First-principles data

near-interface oxygen vacancy in the Al2O3/Ga-terminated GaAs(001) stack, 0.1 Å into the amorphous Al2O3 from interface 1, the upper cation-terminated (001) face of GaAs against Al2O3 by HSE06 (remark: one site in one model; one charge is only metastable; the glass itself may hold the carrier; includes a wider rearrangement of the stack; a lower structure may be missing; this method missed its lab check) => Fermi level position above the GaAs VBM where the stable charge state changes between +2 and +1 1.61 eV
gallium phosphide (space group F-43m, No. 216), substitutional Si on the P site at the Ga-core 90° Shockley partial, Burgers vector 1/6⟨112⟩, line along ⟨110⟩, glide plane (111), core structure: glide set, with the double-period reconstruction, one defect per 15.4 Å of line by HSE06 on r2SCAN geometries (remark: the same calculation in r2SCAN missed its lab check in Si; includes the potential of a charged line, which depends on the cell) => binding energy to the dislocation in charge state -1 (positive = attractive) 0.24 eV
amorphous indium-gallium oxide (1:5 In:Ga), Ga atom (bonded to 5 O; 2.80 Å from the defect) at interstitial H (charge -1; as H on metal; nearest metals Ga at 1.5 Å, Ga at 2.7 Å, Ga at 2.8 Å, Ga at 2.9 Å and Ga at 3.1 Å) by r²SCAN (remark: not checked against measurements; a learned potential made the glass; usually not the lowest form at this charge; without the cell's charged background, about 0.2 eV higher per unit of positive charge; with the core hole its sign may differ) => initial-state Ga 1s core-level binding energy shift relative to the Ga average in the defect-free film -0.15 eV, ΔEB(Ga 1s, initial state) with respect to the same site in the defect-free cell -0.24 eV
Al(N(CH3)2)2(acac) adsorbed on Al/Ru-terminated RuAl(110), acac: acetylacetonate by rev-vdW-DF2 => max. C-C bond length (adsorbate) 1.52 Å, d_C–O of the adsorbed species 1.37 Å, d_Al–O of the adsorbed species 1.77 Å, d_Al–N of the adsorbed species 1.89 Å, longest C–N bond in the adsorbed species 1.48 Å
amorphous In-Ga-Zn oxide (In:Ga:Zn = 3:1:1), Zn atom (bonded to 4 O at 1.93 to 2.07 Å), defect-free, quenched sample 5 by LAK on r2SCAN geometries (remark: such values missed their lab check; a learned potential made the glass) => nuclear quadrupole coupling constant C_Q of ⁶⁷Zn -18.7 MHz
zircon-type hafnium silicate, B(Si)–P(Si), charge -1, spin 1/2, about C1 symmetry, nucleus: O with 1 P at 1.68 Å and 2 Hf at 2.11 to 2.14 Å, 1.68 Å from the atom with the most spin by HSE06 (remark: this charge is never the stable one) => ¹⁷O hyperfine coupling (Axx + Ayy + Azz)/3 -149 MHz, anisotropic ¹⁷O hyperfine coupling constant b (A∥ = a + 2b) -26.7 MHz, quadrupolar coupling constant χ of oxygen-17 -4.31 MHz, asymmetry parameter η 0.66, Voronoi spin population of the atom 0.169 electrons, local s-channel spin population (PAW-sphere projection) 0.016 electrons
tantalum nitride (space group P-6m2, No. 187), diffusion of interstitial Ir by r²SCAN => Bader charge on Ir in the most stable configuration -1.02 e, local magnetic moment on Ir in the most stable configuration 0 Bohr magnetons, defect relaxation volume in the ground state 27.4 Å³, nearest iridium-nitrogen separation in the lowest-energy state 2.00 Å, nearest iridium-tantalum separation in the lowest-energy state 2.37 Å
beta-silicon carbide, Fe(Si), 3C polytype, charge 0, spin 2, about C3v symmetry, nucleus: Si with 4 C at 1.86 to 1.89 Å, 3.09 Å from the atom with the most spin, mean of 6 alike by PBEsol on HSE06 geometries (remark: may be spin-contaminated; the isotropic part lacks core polarization) => Fermi-contact hyperfine coupling a for silicon-29 -6.51 MHz, ²⁹Si anisotropic hyperfine parameter b (with A∥ = a + 2b) -0.82 MHz